First-principles data

At the r²SCAN+rVV10 level, the reaction Ru(chd)(CO)2* + H2 → Ru(chd)(CO)2(H2) (which leaves the surface) on methylated amorphous SiO2 (a model of SiOCH), with 2.8 Si-CH3 and 1.4 OH per nm², carrying the product of Ru(chd)(CO)3 → Ru(chd)(CO)2* + CO (1.45 nm² cell) (remark: one patch of a glass that a learned potential made; the slab may have a lower form) shows a net Bader charge of the reacting O atom at the TS of -1.45 e and a net Bader charge of the reacting Ru atom at the TS of 0.77 e.